DFT results

formula; functional; shortest Au-Au distance [angstrom]
Σ13[001](510) symmetrical tilt grain boundary in FCC gold; r²SCAN; 2.69